HSEsol gives ZnBeO2 (space group #122) a net moment of 0.0 μB per atom.
G0W0@r2SCAN, with spin-orbit coupling where it matters, at 300 K gives Ga3BN4 (space group #8) (start: r²SCAN, carriers: holes) a density-of-states mass of the holes by G0W0 of 1.15 mₑ.
DFT-PBEsol predicts that H-phase Ti2AlC (wavelength: 555, thickness: 200) has a yellowness b* of -3, a chroma C* of 4, a share of sunlight that a flat surface absorbs of 49 %, a transmittance of daylight through a film 200 nm thick of 0.00 %, a width of the hyperbolic range of photon energy of 0.00 eV and a contrast of the reflectance between polarisations at 555 nm of 3 points.
DFT-r2SCAN predicts that Pd4SnSb3 (space group #44) has a shear modulus of 35 GPa and a Young's modulus of 95 GPa.
DFT-r2SCAN predicts that Li3Sc5Se8 (space group #166) has a bulk modulus of 62 GPa.
DFT-r2SCAN gives Hf5Ge3N (space group #193) a net moment of 0.0 μB per atom.
r2SCAN, with independent particles gives ScRu2B3 (space group #63) (gap: HSE06, wavelength: 193, period: 100, width: 30, height: 150) a film's refractive index n at 193 nm of 1.91 and a film's extinction coefficient k at 193 nm of 1.99.
r2SCANh, of the electrons alone, at long wavelengths gives Cu2CdSiSeS3 (space group #8) a birefringence of 0.044 and a refractive index of 2.548.
DFT-HSE06 predicts that Ge4Se3S (space group #31) has a volume of 23 Å³ per atom.
DFT-HSE06 predicts that K4MgMo3O12 (space group #2) has a computed least direct gap of 5.89 eV.
DD-RSH-CAM with spin-orbit coupling gives CdSi2O5 (space group #55) a computed band gap of 7.0 eV.
r2SCAN+U+rVV10 gives ilmenite-type TiSnO3 (space group #148) a density of 4.68 g/cm³ and an energy above competing phases of 30 meV/atom.
r2SCAN, for the best-conducting or the mean polarisation predicts that Y4ZnSe3 (space group #139) (remark: above a zero of ε1 at 0.73 eV that is too damped to count) has an energy of the lowest plasmon for the best-conducting or the mean polarisation of 12.07 eV.
DFT-r2SCAN gives Te2O5 (space group P21) an energy of formation of -1.0 eV per atom.
r2SCAN+rVV10 predicts that the (010) face of Mg2CdS3 (space group #43) has a surface energy of 0.7 J/m².
r2SCAN+U gives Li8CoO6 (space group #185) a net moment of 0.3 μB per atom.
G0W0@r2SCAN predicts that Ag3Sb (space group #59) has a lifetime of electrons at 2 eV by G0W0 of 14.0 fs, an inelastic mean free path of electrons at 2 eV by G0W0 of 11.7 nm, an inelastic mean free path of electrons at 5 eV by G0W0 of 2.8 nm, a lifetime of holes at 2 eV by G0W0 of 11.0 fs and an inelastic mean free path of holes at 2 eV by G0W0 of 8.3 nm.
DFT-r2SCAN predicts that the (0001) face of hexagonal Mn3Ga has a work function of 4.3 eV.
r2SCAN+rVV10 gives CeMg(PO4)2 (space group #119) a shear modulus of 54 GPa and a Young's modulus of 143 GPa.
DFT-r2SCAN predicts that HfZr4C5 (space group #139) has a shear modulus of 176 GPa and a Young's modulus of 422 GPa.
r2SCAN with independent particles and HSE06's gap, at 589 nm gives Ta9O21(PO4) (space group #82) a birefringence at 589 nm, if that lies below the direct gap of 0.052 and a refractive index at 589 nm, if that lies below the direct gap of 2.09.
DFT-r2SCAN gives Ca4GaSi3 (space group #25) a density of 2.68 g/cm³, an energy above competing phases of -2 meV/atom, a cohesive energy of 3.76 eV/atom and a states at Fermi level of 0.22 per eV per atom.
BSE on r2SCAN predicts that La2O2Te (space group #164) has a linear dichroism of the O K edge of 1.42 Mb and a depth of the O K edge's first peak under the conduction band by the Bethe-Salpeter equation of 0.5 eV.
the Boltzmann equation for a metal (on r2SCAN's electron-phonon coupling, with PBEsol's spin-orbit correction) predicts that Hf2InN (space group #194) has a mean free path of electrons at 300 K in r2SCAN, with any correction for spin-orbit coupling of 7.2 nm, a phonon-limited resistivity at 300 K in r2SCAN, with any correction for spin-orbit coupling of 27.18 μΩ cm, a resistivity at 300 K of a square wire 8 nm wide in r2SCAN, with any correction for spin-orbit coupling of 46.9 μΩ cm, a Drude lifetime of the electrons at 300 K in r2SCAN, with any correction for spin-orbit coupling of 12.2 fs, a ratio of the highest to the lowest resistivity by direction in r2SCAN, with any correction for spin-orbit coupling of 1.37 and a phonon-limited resistivity at 300 K along the best direction in r2SCAN, with any correction for spin-orbit coupling of 24.74 μΩ cm.